DFT results

Compound & Theory & Remark & Hopping diffusion barrier in the easiest direction [eV] \\
\hline
single Cl adatom on 1L-WS₂ & PBEsol & the same calculation in r2SCAN+rVV10 missed its lab check on barriers & 0.196 \\
a single Mg adatom on bare InP(110) & r²SCAN+rVV10 & this method missed its lab check on barriers; the adatom is metastable, as it's lower once it enters or rearranges the surface & 0.758 \\
a single Ga adatom on bare TiN(111), ending in Ti & r²SCAN+rVV10 & this method missed its lab check on barriers; the program warned about an electronic state; the slab's magnetism may be an artefact & 0.188 \\
Co monomer on Ru(0001) with a quarter of the first-layer atoms replaced by Ga & RPBE & not checked against measurements; the added element's arrangement is assumed & 0.542 \\